Computed values

cubic Mo<sub>3</sub>Ni<sub>2</sub>N [P4<sub>1</sub>32] was studied in PBEsol+DMFT, where its largest lasting moment of a d shell in the paramagnet equals 0.081 μB and its largest instantaneous moment of a d shell equals 1.747 μB. tetragonal Ir<sub>4</sub>Co<sub>5</sub> (100) [I4/mmm] (7.7 Å film) was studied in optPBE-vdW (remark: doubtful: it includes the strain energy of another functional's geometry), where its surface energy equals 2.8 J/m².